## amorphous InGaZnO4, reaction Zn-O + H2O → Zn-OH + H-O of one molecule with one Zn-O bond, at one 1.98 Å bond picked as typical, with the attacked Zn bonded to 4 O, and the leaving O to 3 Zn and 1 In at angles of 86°, 109° and 114° to the bond, before the molecule comes
r2SCAN+rVV10 results
remark: a learned potential made the glass
q_Bader(attacked Zn): 1.28 e
atoms-in-molecules (AIM) net charge of the leaving oxygen: -1.26 e

## amorphous Zn2SiO4, reaction Zn-O + H2O → Zn-OH + H-O of one molecule with one Zn-O bond, at one 1.96 Å bond picked as typical, with the attacked Zn bonded to 4 O, and the leaving O to 1 Si and 2 Zn at angles of 113° and 121° to the bond, before the molecule comes
r2SCAN+rVV10 results
remark: a learned potential made the glass
q_Bader(attacked Zn): 1.38 e
atoms-in-molecules (AIM) net charge of the leaving oxygen: -1.47 e